Computed values

Within PBEsol (partly with r2SCAN force constants) + T-matrix and Boltzmann transport, antimony replacing carbon in 4H-SiC (4H polytype, hexagonal (h) C site, neutral, 1 unpaired electron, 1e20 defects/cm³) (remark: the same calculation in r2SCAN missed its lab check; leaves out scattering by the defect's spin or reorientation; from a small supercell, whose images affect the defect strongly; sensitive to a small gap between the defect's levels) is found to have a lattice thermal conductivity at 300 K (perpendicular to c) of 128 W/(m K) and a lattice thermal conductivity at 300 K (along c) of 120 W/(m K).